Simulation summary

## MoNbS4, 2D sheet
DFT (PBE) results
mean nearest-neighbor separation: 2.437 Å
thickness d from the bottommost to the topmost atom: 3.155 Å
a: 3.264 Å
b: 11.33 Å
mean distance between the niobium site and the 6 closest atoms: 2.470 Å

## InNi4Ag (#187), fixed AgCu4In cell
DFT (PBEsol) results
mean nearest-neighbor separation: 2.509 Å
average distance from the Ni site to its first coordination shell: 2.744 Å

## layered lithium nickel dioxide (#166), fixed LiMoO2 cell
DFT (PBEsol) results
mean nearest-neighbor separation: 2.019 Å
mean distance between the nickel site and the 6 closest atoms: 1.952 Å

## AgTe (#216), fixed AgSe cell
DFT (PBEsol) results
mean nearest-neighbor separation: 2.529 Å
mean distance between the tellurium site and the 4 closest atoms: 2.529 Å

## MgCdS2 (R-3m), -2.4% uniaxial strain along [11-20], other dimensions held
DFT (PBE) results
mean nearest-neighbor separation: 2.628 Å
shortest Cd–neighbor distance in the first coordination shell: 2.707 Å
maximum first-shell Cd–neighbour separation r_max: 2.734 Å

## ZrO2 (zirconium(IV) oxide) (#136), fixed TiO2 cell
DFT (PBEsol) results
mean nearest-neighbor separation: 1.945 Å
mean distance between the zirconium site and the 6 closest atoms: 1.959 Å

## CaSrNCl (#160), ε_biax = +3.6% in the (0001) plane, all other strains zero
DFT (PBE) results
mean nearest-neighbor separation: 2.709 Å
shortest N–neighbor distance in the first coordination shell: 2.560 Å
maximum first-shell N–neighbour separation r_max: 2.641 Å

## CaHfAs2 (R-3m), +1% biaxial strain in the (0001) plane, other dimensions held
DFT (PBEsol) results
mean nearest-neighbor separation: 2.774 Å
shortest Ca–neighbor distance in the first coordination shell: 2.929 Å
maximum first-shell Ca–neighbour separation r_max: 2.929 Å

## AlBO3 (aluminium orthoborate) (#167), fixed GaBO3 cell
DFT (PBEsol) results
mean nearest-neighbor separation: 1.517 Å
mean distance between the aluminum site and the 6 closest atoms: 1.988 Å

## LiBiCr4O8 (I-4m2), +3.6% uniaxial strain along [100], other dimensions held
DFT (PBEsol) results
mean nearest-neighbor separation: 2.016 Å
shortest Bi–neighbor distance in the first coordination shell: 2.180 Å
maximum first-shell Bi–neighbour separation r_max: 2.202 Å

## AlRuNb4C2 (#164), +4.5% [0001]/[11-20] shear strain
r2SCAN meta-GGA results
mean nearest-neighbor separation: 2.311 Å
shortest C–neighbor distance in the first coordination shell: 2.166 Å
maximum first-shell C–neighbour separation r_max: 2.197 Å

## Pt3TiSi3Ge (#6), under uniaxial strain of +2% in the [010] direction, other dimensions fixed
DFT (PBE) results
mean nearest-neighbor separation: 2.474 Å
shortest Pt–neighbor distance in the first coordination shell: 2.422 Å
maximum first-shell Pt–neighbour separation r_max: 2.934 Å

## A15 IrTi3 (#223), under uniaxial strain of -2.4% in the [111] direction, other dimensions fixed
DFT (PBE) results
mean nearest-neighbor separation: 2.552 Å
shortest Ti–neighbor distance in the first coordination shell: 2.489 Å
maximum first-shell Ti–neighbour separation r_max: 3.078 Å

## CaGeO3 (calcium metagermanate) (#62), fixed CaHfO3 cell
DFT-LDA results
mean nearest-neighbor separation: 2.055 Å
mean distance between the germanium site and the 6 closest atoms: 2.013 Å

## WSTe (#160), +1.5% [0001]/[1-100] shear strain
PBE+D3(BJ) results
mean nearest-neighbor separation: 2.521 Å
shortest Te–neighbor distance in the first coordination shell: 2.719 Å
maximum first-shell Te–neighbour separation r_max: 2.722 Å

## VTaCN (#160), fixed TaNbCN cell
DFT (PBEsol) results
mean nearest-neighbor separation: 2.149 Å
mean distance between the vanadium site and the 6 closest atoms: 2.211 Å

## Co2PBr (#187), ε_biax = -1.5% in the (0001) plane, all other strains zero
DFT (PBE) results
mean nearest-neighbor separation: 2.332 Å
shortest Br–neighbor distance in the first coordination shell: 2.678 Å
maximum first-shell Br–neighbour separation r_max: 2.678 Å

## NiFeB2 (#26), +2.25% [001]/[010] shear strain
DFT (PBEsol) results
mean nearest-neighbor separation: 1.950 Å
shortest Ni–neighbor distance in the first coordination shell: 2.059 Å
maximum first-shell Ni–neighbour separation r_max: 2.150 Å

## AgSrSH (#129), fixed SrAgSF cell
r2SCAN meta-GGA results
mean nearest-neighbor separation: 2.592 Å
mean distance between the hydrogen site and the 4 closest atoms: 2.486 Å

## GaSe (gallium monoselenide), 2D sheet, -0.8% in-plane biaxial strain
DFT (PBEsol) results
mean nearest-neighbor separation: 2.451 Å
thickness d from the bottommost to the topmost atom: 4.838 Å
shortest Se–neighbor distance in the first coordination shell: 2.461 Å
maximum first-shell Se–neighbour separation r_max: 2.461 Å

## γ-titanium monohydride (#131), ε_biax = +3% in the (001) plane, all other strains zero
DFT (PBE) results
mean nearest-neighbor separation: 1.904 Å
shortest Ti–neighbor distance in the first coordination shell: 1.904 Å
maximum first-shell Ti–neighbour separation r_max: 1.904 Å

## ZrNbN2 (P4/mmm), +1.5% uniaxial strain along [100], other dimensions held
DFT (PBE) results
mean nearest-neighbor separation: 2.258 Å
shortest Nb–neighbor distance in the first coordination shell: 2.258 Å
maximum first-shell Nb–neighbour separation r_max: 2.268 Å

## In2SeS, sheet, -1.5% biaxial strain in its plane
DFT (PBEsol) results
mean nearest-neighbor separation: 2.546 Å
thickness d from the bottommost to the topmost atom: 5.502 Å
shortest Se–neighbor distance in the first coordination shell: 2.614 Å
maximum first-shell Se–neighbour separation r_max: 2.628 Å

## Sn2KAsBr2 (#187), +3.6% [0001]/[11-20] shear strain
DFT (PBEsol) results
mean nearest-neighbor separation: 3.032 Å
shortest Sn–neighbor distance in the first coordination shell: 2.924 Å
maximum first-shell Sn–neighbour separation r_max: 3.352 Å

## Pb8CdNi (#21), fixed NiCdSn8 cell
DFT (PBEsol) results
mean nearest-neighbor separation: 2.735 Å
average distance from the Pb site to its first coordination shell: 2.719 Å

## TiVZr2Se8, 2D sheet
DFT (PBEsol) results
mean nearest-neighbor separation: 2.552 Å
thickness d from the bottommost to the topmost atom: 3.234 Å
a: 7.126 Å
b: 12.35 Å
mean distance between the vanadium site and the 6 closest atoms: 2.524 Å

## Al2PSb (R3m), on the lattice of Al2AsSb
DFT (PBE) results
mean nearest-neighbor separation: 2.513 Å
mean distance between the phosphorus site and the 4 closest atoms: 2.515 Å

## Sn2SSe3 (#156), fixed W2SSe3 cell
r2SCAN+D3(BJ) results
mean nearest-neighbor separation: 2.650 Å
mean distance between the tin site and the 6 closest atoms: 2.669 Å

## RuSe2 (ruthenium diselenide) (#58), fixed FeSe2 cell
DFT (PBEsol) results
mean nearest-neighbor separation: 2.341 Å
mean distance between the ruthenium site and the 6 closest atoms: 2.357 Å

## MoW2S4Se2, 2D sheet, -3% in-plane biaxial strain
DFT (PBEsol) results
mean nearest-neighbor separation: 2.405 Å
thickness d from the bottommost to the topmost atom: 3.371 Å
shortest W–neighbor distance in the first coordination shell: 2.373 Å
maximum first-shell W–neighbour separation r_max: 2.505 Å

## Sn2CdAu (#164), ε_biax = +3% in the (10-10) plane, all other strains zero
DFT (PBEsol) results
mean nearest-neighbor separation: 2.867 Å
shortest Sn–neighbor distance in the first coordination shell: 2.860 Å
maximum first-shell Sn–neighbour separation r_max: 3.161 Å

## TaTiC2 (#166), fixed HfTaC2 cell
DFT (PBEsol) results
mean nearest-neighbor separation: 2.258 Å
mean distance between the titanium site and the 6 closest atoms: 2.257 Å